Computed values

formula  space group  theory  remark  mixing enthalpy with respect to Amm2 In4P3As and Amm2 Al4P3As [meV atom⁻¹]
ordered Al0.25In0.75P0.75As0.25  No. 38  DFT-PBE  doubtful: it includes the strain energy of another functional's geometry  26.26